First-principles data

crystal & space group & theory & cell volume per atom [Å³/atom] \\
\hline
Na2Cu17 & P4/nmm & r²SCAN+rVV10 & 13.9 \\
BeCa$_{7}$Mn$_{8}$O$_{48}$Te$_{8}$ & No. 1 & r²SCAN+U & 12.3 \\
Co$_{2}$CrN$_{3}$ & No. 44 & r2SCAN meta-GGA & 10.0 \\
monoclinic lithium metavanadate & - & r²SCAN+U & 11.6 \\
Cu$_{5}$Pt$_{27}$ & No. 139 & r2SCAN meta-GGA & 14.8 \\
BaHf$_{2}$N$_{4}$Sc & No. 166 & r2SCAN meta-GGA & 13.5 \\
Ba(PF6)2 & P-4m2 & HSE06+D3 & 15.3 \\
O$_{12}$SrTi$_{4}$Zn$_{3}$ & No. 204 & r2SCAN meta-GGA & 10.4 \\